DFT results

| formula | case | theory | remark | result |
|---|---|---|---|---|
| gaseous Hhfac⁻ | doublet, anion of: hexafluoroacetylacetone (enol) | ωB97X-D3(BJ) | - | Hirshfeld charge q of the O atom without O–H bonds -0.35 e; lowest Hirshfeld spin population on a single F atom 0.01; highest Hirshfeld-partitioned spin population at a single F center 0.02; lowest Hirshfeld spin population on one C atom that bears no H 0.05; highest Hirshfeld spin population on one C atom that bears no H 0.31; Hirshfeld spin density on the OH group 0.12 |
| adsorbate-free Ir(111) | C atom (bonded to H and 2 C, and to Ir of the surface) of intact adsorbed (1,3-cyclohexadiene)(methylcyclopentadienyl)iridium, surface concentration Γ = 0.98 nm⁻² | r²SCAN on r²SCAN+rVV10 geometries | partly dissociated, with a bond stretched by over 18% | Bader charge on C in the ground state -0.08 e; net Bader charge of the core-ionized carbon atom, core-hole charge included -1.05 e; ΔN$_{Bader}$ of the adsorbate (core-hole state minus ground state, overestimates charge transfer) 0.91 |
| adsorbed W(CO)$_{6}$ on unpassivated Ge(100) with a p(2×2) buckled-dimer reconstruction | coverage 0.78 per nm², reacted: split into WC5O5 (on Ge) and CO (on Ge), 1 W-C bond opened | r²SCAN+rVV10 | this method missed its lab check; other products may be lower | reactive adsorption energy E$_{ads}$ vs. gas-phase adsorbate (more negative = stronger binding) -1.09 eV |
| gaseous dimanganese decacarbonyl (Mn2(CO)10) | O atom (bonded to C; one of 10 alike), gas phase, single molecule | r²SCAN ΔSCF on r²SCAN+rVV10 geometries | its lab check passed, but lacked some of these elements | O 1s binding energy (referenced to the vacuum level, calibrated to one measured line) 539.87 eV; ΔBE(O 1s) vs. gas-phase H$_{2}$O (reference O bonded to 2 H) -0.03 eV; O 1s XPS shift due to initial-state effects, relative to O with 2 bonded H neighbors in H$_{2}$O vapor 2.69 eV; screening term in ΔE$_{B}$(O 1s) relative to O bound to 2 H in H$_{2}$O(g) -2.72 eV |
| an isolated pair of neutral I and Hf atoms | lowest electronic state found, head-on collision, by centre-of-mass energy | scalar-relativistic MP2 | not checked against measurements; lacks spin-orbit coupling, which matters here; less sure, as one determinant describes the pair poorly | closest-approach distance at 1 eV 2.042 angstrom; closest-approach distance at 3 eV 1.962 angstrom |
| wurtzite indium nitride | oxygen atom occupying a nitrogen lattice site (O$_{N}$), direction-averaged, q = +1, n$_{def}$ = 1e20 cm⁻³, carrier-phonon scattering not included | HSE06 (partly with r²SCAN force constants) + T-matrix and Boltzmann transport | the same calculation in r2SCAN missed its lab check on dopants that give free carriers; the defect's scattering is probably a little low | phonon thermal conductivity at 300 K with defect-induced force-constant changes but no mass difference 106 W/(m·K) |
| CoCl2(10-14) with one added CoCl2 unit | reaction Co(CH3)2* → Co(CH3)2(g) at the added Co atom (originally bonded to 4 Cl), 1.49 nm² cell | HSE06-D3(BJ)//r²SCAN+rVV10 | not checked against measurements; another spin state is close in energy | desorption energy of the etching product 0.74 eV |
| scission of Al(C$_{2}$H$_{5}$)$_{2}$Cl* into Al(C$_{2}$H$_{5}$)$_{2}$* and Cl* on γ-TiAl(110) terminated by Al | - | rev-vdW-DF2 | this method missed its lab check; a reactant or product has no intact minimum | reaction barrier measured from the adsorbed reactant 0.22 eV; energy of the activated complex relative to the reactant in the gas phase -1.28 eV |
| amorphous InGaZnO4 | O atom (bonded to 2 In and 1 Ga; 3.98 Å from the defect) at an O vacancy holding two H (charge +2; as one H on metal and a hydroxyl; the missing O was bonded to 2 Ga and 1 Zn; nearest metals Ga at 2.0 Å, Zn at 2.1 Å, Ga at 2.5 Å, Ga at 3.1 Å and In at 3.4 Å) | HSE06 on r²SCAN geometries | such values missed their lab check; a learned potential made the glass | nuclear quadrupole coupling constant C_Q of ¹⁷O 4.21 MHz |
| am-In$_{2}$O$_{3}$ | In atom (bonded to 6 O; 2.86 Å from the defect) at interstitial H (charge -1; as a hydroxyl; nearest metals In at 2.6 Å, In at 2.7 Å, In at 2.7 Å, In at 2.8 Å and In at 2.9 Å) | HSE06 on r²SCAN geometries | such values missed their lab check, which had only other elements; a learned potential made the glass; it may ionize in a larger cell; metals trap two of the electrons, and in HSE06 such forms are almost never as stable as charge +1 | ¹¹⁵In NQCC (C_Q) 296 MHz |
| clean cubic TaN(100) in a distorted geometry | F atom (bonded to Ta of the surface; one of 2 alike) of reacted octafluorocyclobutane (split into C4F6 (on Ta) and 2 × F (on Ta)), surface concentration Γ = 0.65 nm⁻² | r²SCAN on r²SCAN+rVV10 geometries | the thin slab distorts; the surface is metastable, as it has a lower form; other products may be lower | Bader charge on F in the ground state -0.70 e; net Bader charge of the core-ionized fluorine atom, core-hole charge included 0.00 e; ΔN$_{Bader}$ of the adsorbate (core-hole state minus ground state, overestimates charge transfer) 0.35 |
| bare Cu(111) | reaction HfCp(NMe2)3 → Hf(C5H5)(NMe2)2* + NMe2* (HfCp(NMe2)3 = (cyclopentadienyl)tris(dimethylamido)hafnium) at a full inhibitor layer of HCOOH (bound by HCOOH → CHO2* + ½ H2; 6.7 per nm²), 1.48 nm² cell | optB88-vdW//r²SCAN+rVV10 | not checked against measurements; a lower path may exist; a surface atom is drawn up, over an unknown barrier; from a constrained structure, not a true saddle; the inhibitors move aside, over an unknown barrier | apparent barrier (transition state vs. separated reactants) 0.75 eV; activation energy from the adsorbed state 1.90 eV; inhibitor-induced shift in transition-state energy (inhibited minus uninhibited surface, each at its best site) 1.15 eV |